Calculated properties

| Crystal | Symmetry | Theory | Mixing enthalpy with respect to P2/m TaNbO5 and P2/m VNbO5 [meV/atom] |
|---|---|---|---|
| Nb2 O10 Ta1 V1 | Pm, No. 6 | PBEsol | 2.856 |